Q: What does r²SCAN give for an O atom (bonded to 1 In and 2 Ga; 2.84 Å from the defect) at interstitial H (charge -1; as H on metal; nearest metals Ga at 1.8 Å, In at 1.9 Å, Ga at 3.1 Å, Ga at 3.3 Å and Ga at 3.3 Å) in amorphous indium gallium zinc oxide with an atomic ratio of In:Ga:Zn = 1:3:2 (remark: such values missed their lab check; a learned potential made the glass; usually not the lowest form at this charge; includes a lasting rearrangement of the glass)?
A: The ¹⁷O quadrupolar coupling constant C_Q is 3.97 MHz and the asymmetry parameter of the nuclear quadrupole interaction is 0.17.

Task: estimate the LAK on r2SCAN geometries result for an O atom (bonded to 3 Ga; 3.63 Å from the defect) at interstitial H (charge -1; as a hydroxyl; nearest metals Ga at 2.5 Å, Ga at 2.5 Å, Ga at 2.6 Å, Ga at 2.6 Å and Ga at 3.0 Å) in amorphous In-Ga-O with In:Ga = 1:5 (remark: such values missed their lab check; a learned potential made the glass; metals trap two of the electrons, and in HSE06 such forms are almost never as stable as charge +1).
Answer: ¹⁷O quadrupolar coupling constant C_Q 4.95 MHz

Task: estimate the LAK on r2SCAN geometries result for an O atom (bonded to 2 In and 2 Zn at 1.97 to 2.28 Å) in amorphous In-Zn-O with In:Zn = 1:2 (quenched sample no. 3, free of defects) (remark: such values missed their lab check; a learned potential made the glass).
Answer: ¹⁷O quadrupolar coupling constant C_Q 2.53 MHz

Task: estimate the LAK on r2SCAN geometries result for an O atom (bonded to 1 In, 1 Ga and 1 Zn; 3.64 Å from the defect) at an O vacancy holding one H (charge +1; as H on metal; the missing O was bonded to 3 In and 1 Zn; nearest metals In at 2.0 Å, Zn at 2.0 Å, In at 2.3 Å, In at 2.4 Å and Ga at 3.2 Å) in amorphous In-Ga-Zn oxide (In:Ga:Zn = 2:1:1) (remark: such values missed their lab check; a learned potential made the glass).
Answer: ¹⁷O quadrupolar coupling constant C_Q 4.65 MHz

Task: estimate the LAK on r2SCAN geometries result for an O atom (bonded to 2 Ga and 2 Zn; 3.14 Å from the defect) at an O vacancy with one H 2.5 Å away (charge -1; as H on metal; the missing O was bonded to 1 Ga and 2 Zn; the metals nearest to the vacant site are Ga at 1.6 Å, Zn at 1.7 Å, Zn at 2.2 Å, Ga at 2.9 Å and Ga at 3.3 Å) in amorphous Ga-Zn oxide (Ga:Zn = 1:1) (remark: such values missed their lab check; a learned potential made the glass; metals trap two of the electrons; the sign means little, as η is near 1).
Answer: ¹⁷O quadrupolar coupling constant C_Q 2.85 MHz

Q: What does LAK on r2SCAN geometries give for an O atom (bonded to 3 Ga; 3.62 Å from the defect) at an O vacancy holding one H (charge +1; as H on metal; the missing O was bonded to 3 Ga; nearest metals Ga at 1.6 Å, Ga at 1.9 Å, Ga at 3.0 Å, Ga at 3.2 Å and Ga at 3.6 Å) in amorphous Ga-Zn-O with Ga:Zn = 5:1 (remark: such values missed their lab check; a learned potential made the glass; includes a lasting rearrangement of the glass)?
A: The ¹⁷O quadrupolar coupling constant C_Q is 4.79 MHz.

Q: What does LAK on r2SCAN geometries give for an O atom (bonded to 3 Ga at 1.80 to 1.98 Å) in amorphous In-Ga oxide (In:Ga = 1:2) (defect-free, quenched sample 4) (remark: such values missed their lab check; a learned potential made the glass)?
A: The ¹⁷O quadrupolar coupling constant C_Q is 4.30 MHz.

Task: estimate the r2SCAN with semicore states result for an O atom (bonded to 3 Ga at 1.85 to 1.92 Å) (the higher in coupling of 2 such) in amorphous Ga2O3 (defect-free, quenched sample 6) (remark: such values missed their lab check; a learned potential made the glass).
Answer: ¹⁷O quadrupolar coupling constant C_Q 6.40 MHz

Task: estimate the HSE06 on r2SCAN geometries result for an O atom (neighbours Ga at 1.91 Å (which has 4 O), Ga at 2.12 Å (4 O), In at 2.15 Å (5 O), In at 2.57 Å (6 O); 2.4 Å from the defect) at an O vacancy (charge 0; the missing O was bonded to 2 In and 2 Ga; nearest metals In at 1.9 Å, Ga at 1.9 Å, Ga at 2.4 Å, In at 2.4 Å and In at 3.6 Å) in amorphous indium gallium zinc oxide with an atomic ratio of In:Ga:Zn = 2:3:1 (remark: such values missed their lab check; a learned potential made the glass).
Answer: ¹⁷O quadrupolar coupling constant C_Q 3.73 MHz and asymmetry parameter of the nuclear quadrupole interaction 0.42

Task: estimate the r²SCAN result for an O atom (bonded to 2 In, 1 Ga and 1 Zn; 3.03 Å from the defect) at an O vacancy holding two H (charge +2; as one H on metal and a hydroxyl; the missing O was bonded to 4 In; nearest metals In at 2.1 Å, In at 2.3 Å, In at 2.5 Å, In at 2.6 Å and Ga at 3.3 Å) in amorphous In-Ga-Zn oxide (In:Ga:Zn = 4:1:1) (remark: such values missed their lab check; a learned potential made the glass; the sign means little, as η is near 1).
Answer: ¹⁷O quadrupolar coupling constant C_Q -3.46 MHz and asymmetry parameter of the nuclear quadrupole interaction 0.94

Q: What does LAK on r2SCAN geometries give for an O atom (bonded to 3 In and 1 Ga; to 2 In and 1 Ga without the defect; 3.21 Å from the defect) at an O vacancy with one H 3.7 Å away (charge -1; as H on metal; the missing O was bonded to 2 In and 1 Ga; the metals nearest to the vacant site are In at 2.0 Å, In at 2.0 Å, In at 3.4 Å, In at 3.4 Å and In at 3.5 Å) in amorphous In-Ga-O with In:Ga = 3:1 (remark: such values missed their lab check; a learned potential made the glass; metals trap two of the electrons, and in HSE06 such forms are almost never as stable as charge +1)?
A: The ¹⁷O quadrupolar coupling constant C_Q is -2.48 MHz.

Task: estimate the r2SCAN with semicore states result for an O atom (bonded to 2 Ga and 2 Zn at 1.87 to 2.50 Å) in amorphous indium gallium zinc oxide with an atomic ratio of In:Ga:Zn = 1:4:1 (quenched sample no. 7, free of defects) (remark: such values missed their lab check; a learned potential made the glass).
Answer: ¹⁷O quadrupolar coupling constant C_Q 4.46 MHz

Task: estimate the r²SCAN result for an O atom (bonded to 3 In and 1 Ga; 3.17 Å from the defect) at interstitial H (charge -1; as a hydroxyl; nearest metals In at 2.5 Å, In at 2.6 Å, Ga at 2.6 Å, In at 2.6 Å and In at 2.8 Å) in amorphous indium gallium zinc oxide with an atomic ratio of In:Ga:Zn = 3:2:1 (remark: such values missed their lab check; a learned potential made the glass; it may ionize in a larger cell; metals trap two of the electrons, and in HSE06 such forms are almost never as stable as charge +1; the sign means little, as η is near 1).
Answer: ¹⁷O quadrupolar coupling constant C_Q 2.09 MHz and asymmetry parameter of the nuclear quadrupole interaction 0.93

Task: estimate the r2SCAN with semicore states result for an O atom (bonded to 4 In at 2.13 to 2.32 Å) (the higher in coupling of 2 such) in amorphous In-Ga-O with In:Ga = 2:1 (quenched sample no. 3, free of defects) (remark: such values missed their lab check; a learned potential made the glass).
Answer: ¹⁷O quadrupolar coupling constant C_Q 3.15 MHz

Task: estimate the r2SCAN with semicore states result for an O atom (bonded to 3 In and 1 Zn at 1.94 to 2.44 Å) in amorphous In-Ga-Zn oxide (In:Ga:Zn = 2:1:3) (defect-free, quenched sample 7) (remark: such values missed their lab check; a learned potential made the glass).
Answer: ¹⁷O quadrupolar coupling constant C_Q 4.24 MHz

Task: estimate the LAK on r2SCAN geometries result for an O atom (bonded to 3 In and 1 Zn; 2.85 Å from the defect) at an O vacancy (charge +2; the missing O was bonded to 1 In and 3 Zn; nearest metals Zn at 2.3 Å, In at 2.3 Å, Zn at 2.6 Å, Zn at 2.7 Å and Zn at 2.7 Å) in amorphous In-Zn-O with In:Zn = 1:3 (remark: such values missed their lab check; a learned potential made the glass).
Answer: ¹⁷O quadrupolar coupling constant C_Q 3.20 MHz